Calculated properties

* MgO(100) (clean surface), surface O atom (bonded to 5 Mg, and to Ti of the adsorbate; 0.2 Å above the adsorbate-free surface's top heavy atom) beside the adsorbed product of the step TiCl4 → TiCl3* + Cl*, coverage = 0.71/nm2: r2SCAN+rVV10 (remark: the product may have lower forms) smallest bond length d(O–Mg) 2.13 Å, longest O–Mg bond length 2.46 Å, interatomic distance of the O-Ti bond (substrate to adsorbate) 1.92 Å